First-principles data

Crystal	Symmetry	System	Method	Remark	Result
tetragonal Ta3W4	I4/mmm	point defect V_Ta (q = 0) (14-fold site), 35-atom simulation cell, Ta-rich chemical potentials	DFT-PBEsol	-	formation enthalpy 4.38 eV
triclinic Ga6NP3As2	P1	point defect Se_P (site 1 of 3), 1-in-6 replacement	DFT-HSE06	-	calculated HOMO-LUMO gap 0.000 eV
orthorhombic AgCoCl3	Cmc2_1	nanosheet, 1L nanosheet	r2SCAN+rVV10	not the ground state	CBM depth below vacuum 5.19 eV
trigonal Li2UN2	P-3m1	-	DFT (LDA)	-	density of states N(E) averaged over approximately EF ± 0.2 eV 0.940 states/eV per atom; degree of spin polarisation around EF 37.48 %; highest spin moment of any atom 1.041 Bohr magnetons
monoclinic ordered RbCl0.8I0.2	C2/m	(110) facet, t_film = 13.4 Å	DFT-PBEsol	-	CBM depth below vacuum 1.52 eV
monoclinic TiAg2Cu3Al4	Cm	-	DFT-r2SCAN	-	minimum nearest-neighbour distance 2.384 Å
trigonal Ba2SrSb2	P-3m1	-	DFT-r2SCAN	-	a-axis length 5.800 Å; c-axis lattice parameter 7.394 Å
monoclinic Sc2Ag2HfZrS8	C2/m	-	DFT-r2SCAN	-	average volume per atom 22.0 Å3/atom
trigonal IrPd2Te6	P-31m	(10-10) facet, t_film = 12.3 Å	MACE-MPA-0 (machine-learned potential)	-	surface energy γ 0.47 J/m^2
monoclinic ordered Ge0.5625Si0.4375	Cm	point defect V_Si (q = 0) (site 1 of 7), 48-atom simulation cell, Si-rich chemical potentials	DFT-HSE06	doubtful: it includes the strain energy of another functional's geometry	formation enthalpy 3.52 eV
Bi2S2Te	R3m	-	PET-OMAD-S+D3(BJ) (machine-learned potential)	-	ΔHf -0.42 eV atom⁻¹
trigonal Sc3Cu4Sn2	P31m	point defect Pt_Cu (9-fold site), 1-in-12 replacement	N12	-	density of states N(E) averaged over approximately EF ± 0.4 eV 0.629 states/eV per atom
NiCu2In	P4/mmm	-	DFT-HSE06	-	density of states N(E) averaged over approximately EF ± 0.4 eV 0.343 states/eV per atom
tetragonal RhPdZnAl	P4mm	(110) facet, t_film = 6.4 Å	BLYP	doubtful: it includes the strain energy of another functional's geometry	surface energy γ 1.05 J/m^2
orthorhombic CsBi2F7	Cmmm	(100) facet, t_film = 10.9 Å	HISS	-	CBM depth below vacuum 2.35 eV
Sr3Fe2CoO9	P-3m1	Ta substituting for Sr (site 1 of 2), 1 in 9	mBEEF	doubtful: it includes the strain energy of another functional's geometry	substitution energy E_sub 0.97 eV
tetragonal Fr4HfTe4	I-42m	(110) facet, t_film = 21.9 Å	DFT-r2SCAN	-	surface energy γ 0.18 J/m^2
rhombohedral Ag2RuBr6	R-3	nanosheet, 1L nanosheet	rVV10+SOC	-	E_vac − EF 6.13 eV
monoclinic SrH4O2I2	C2/m	point defect Se_I, 1-in-6 replacement	DFT-HSE06	-	calculated widest band gap in the vicinity of the Fermi level 2.906 eV; calculated HOMO-LUMO gap 1.879 eV; cell spin magnetic moment 1 Bohr magnetons; highest spin moment of any atom 0.634 Bohr magnetons
tetragonal SrYSe2F	P4/nmm	(100) facet, t_film = 6.1 Å	DFT-PBEsol	-	CBM depth below vacuum 4.84 eV
monoclinic HgMg2CdTe4	Cm	-	DFT-r2SCAN	-	average volume per atom 34.5 Å3/atom
tetragonal Sr2MgAg4Ga3	P-4m2	-	DFT-PBEsol	-	density of states N(E) averaged over approximately EF ± 0.4 eV 0.506 states/eV per atom
tetragonal ordered MgZr0.5Ti0.5	P4mm	-	DFT (LDA)	doubtful: it includes the strain energy of another functional's geometry	ΔHf 0.04 eV atom⁻¹
tetragonal VWGe4	P4/mmm	(110) facet, t_film = 6.9 Å	DFT-PBEsol	-	net magnetization 0.15 Bohr magnetons per atom
HgTl	-	thin film exposing the (110) face, ~11 Å thick	DFT-PBEsol	-	a-axis length 3.748 Å; cell parameter along the b axis 5.300 Å; average nearest-neighbor distance 3.201 Å; thickness d from the bottommost to the topmost atom 8.013 Å
monoclinic Mn2Co8AlIn5	P2/m	-	SevenNet-0 (machine-learned potential)	-	B0 144 GPa
rhombohedral NaMoCl6	R-3	point defect Cl_i (q = 0), periodic cell with 32 atoms	MS-B86bl	-	density of states N(E) averaged over approximately EF ± 0.4 eV 0.316 states/eV per atom; degree of spin polarisation around EF 91.63 %; cell spin magnetic moment 2.999 Bohr magnetons; highest spin moment of any atom 0.907 Bohr magnetons
triclinic ordered MoAs1.5P0.5	P1	-	DFT (LDA)	-	calculated band gap 0.00 eV
orthorhombic La2Ir2Ni	Immm	-	DFT-r2SCAN	-	a-axis length 4.277 Å; cell parameter along the b axis 5.675 Å; c-axis lattice parameter 8.656 Å; calculated density 11.39 g/cc; average nearest-neighbor distance 2.714 Å; minimum nearest-neighbour distance 2.540 Å
hexagonal Mn5Fe	P-6m2	-	DFT-HSE06	-	density of states N(E) averaged over approximately EF ± 0.4 eV 0.680 states/eV per atom; Voigt–Reuss–Hill shear modulus 125.2 GPa; Hill Young's modulus EH 333.8 GPa; maximum zone-centre phonon frequency ω_max of the modelled cell 340.7 cm-1; mixing enthalpy (reference states: Fe and Mn, both in space group P6/mmm) 289.3 meV per atom; Hill-averaged Poisson ratio 0.333
cubic ScZrRuCo	F-43m	(110) facet, t_film = 4.5 Å	r2SCAN+rVV10	-	density of states N(E) averaged over approximately EF ± 0.2 eV 0.704 states/eV per atom
rhombohedral ScAlCl6	R3	-	DFT (LDA)	-	average volume per atom 21.9 Å3/atom